First-principles data

| Compound | Symmetry | Case | Method | Remark | Result |
|---|---|---|---|---|---|
| rhombohedral Co<sub>3</sub>Si<sub>2</sub> | R-3m | - | PBEsol+DMFT | - | largest long-lived d-shell local moment in the paramagnetic state 0.239 μ_B; largest equal-time local magnetic moment of any d shell 1.388 μ_B; effective mass enhancement 1.486 |
| monoclinic RbAgZnS<sub>2</sub> | C2/c | fixed RbNaZnS<sub>2</sub> cell | DFT (PBEsol) | doubtful | relative permittivity ε<sub>r</sub> (electronic contribution, averaged over directions) 6.054; n<sub>∞</sub> (orientational average) 2.460 |
| CuHg2GaS4 | I-4 | - | hybrid DFT (HSE06) | - | m<sub>e</sub>* 0.12 m_0 |
| SiTe2F5 | C2/m | - | DFT (r2SCAN) | - | near-Fermi-level density of states (DOS, window half-width ≈ 0.2 eV) 0.193 states/eV per atom |